Computed values

crystal, symmetry, functional, density ρ [g/cc], decomposition energy (negative if stable) [meV per atom], cohesive energy per atom [eV per atom], density of states at the Fermi energy [per eV per atom]
tetragonal Hg2CsCl2, P4/mmm, r2SCAN+rVV10, 5.75, 190, 2.02, 0.19